DFT results

formula, system, theory, remark, mean H-Si ICOHP (added H bonded to 1 Si) [eV], mean H-Si bond order ICOBI (added H bonded to 1 Si)
H-terminated Si(111) (one H per top Si atom) with 2.6 HF per nm² adsorbed, 1.15 nm² supercell, r²SCAN+rVV10, "a rebuilt layer, which a real surface needn't reach; from a provisional projection", -6.22, 0.93